First-principles data

Task: estimate the r2SCAN shifted to the HSE06 gap result for ClCs3F6 (Immm).
Answer: static refractive index n(0) 1.58, high-frequency dielectric constant 2.49, index of refraction n for 589 nm light 1.60, birefringence in the long-wavelength limit 0.180, refractive-index anisotropy at 589 nm 0.195 and Vd 42